Computed values

Task: estimate the optB88-vdW result for a Geᵢ⁰ center in Ge₃Si₂Sn (space group P3m1) (24 atoms per supercell).
Answer: DOS near E_F (about ±0.4 eV) 0.197 states/eV per atom

Task: estimate the PBE+D3(BJ) result for Ta2NiSe5 (space group Cmcm).
Answer: DOS near E_F (about ±0.4 eV) 0.263 states/eV per atom

Q: What does PBE+D3(BJ) give for a V_Cd⁰ center (11-fold site) in gamma-brass Au₅Cd₈ (26 atoms per supercell) (remark: doubtful)?
A: The DOS near E_F (about ±0.4 eV) is 0.301 states/eV per atom.

Task: estimate the GGA-PBE result for a Ta_Mo center in ordered W₀.₅Mo₀.₅N (space group P6₃/mmc) (1/8 substitution).
Answer: DOS near E_F (about ±0.4 eV) 0.364 states/eV per atom

Q: What does r²SCAN give for a neutral Si vacancy (next to 6 Si, 4 Ti and 2 Zr) in ZrTi3Si8 (space group Amm2) (36-atom cell)?
A: The DOS near E_F (about ±0.4 eV) is 0.285 states/eV per atom.

Task: estimate the GGA-PBEsol result for AgAu₃ (space group Pm3̄m).
Answer: DOS near E_F (about ±0.4 eV) 0.271 states/eV per atom and mixing energy relative to Ag and Au in the Fm3̄m structure -47.04 meV per atom

Q: What does LAK give for a V_Ag⁰ center in AgLi₃ (space group Fm3̄m) (32 atoms per supercell)?
A: The DOS near E_F (about ±0.4 eV) is 0.338 states/eV per atom.

Task: estimate the rev-vdW-DF2 result for PdTaNbSe6 (space group Cm).
Answer: DOS near E_F (about ±0.4 eV) 0.220 states/eV per atom